DFT results

When the band of the C-C stretch of CH3 bonded to C (mixed with the N-C stretch of CH3 bonded to N; one mode per cell) at the reacting site before the step O-H* + O-Hf(NEtMe)3* → (O)2Hf(NEtMe)2* + HNEtMe (earlier: Hf(NEtMe)4 binds at O-H and loses NEtMe as HNEtMe) on amorphous SiO2 surface carrying 4.1 × 10¹⁴ OH/cm² (simulation cell of 1.5 nm²) is calculated with GGA-PBEsol (remark: not checked against measurements; one small patch, and a learned potential made the glass; rough, from few k-points), the absolute IR intensity A per cell (E ∥ surface, both directions summed) is 12 km/mol. When the band of the bend of OH bonded to two Hf (mixed with the Hf-O stretch of OH bonded to two Hf; the 4th highest in wavenumber of 5 such; one mode per cell) at the reacting site before the step O-H* + O-HfCl3* → (O)2HfCl2* + HCl (earlier: HfCl4 binds at O-H and loses Cl as HCl) on hydroxylated monoclinic HfO2(-111) slab carrying 2.3 bridging and 2.3 terminal OH groups per square nanometer (simulation cell of 1.3 nm²) is calculated with GGA-PBEsol (remark: not checked against measurements; less sure, as it couples to atoms that were held), the IR intensity per cell with the field normal to the surface is 0.4 km/mol.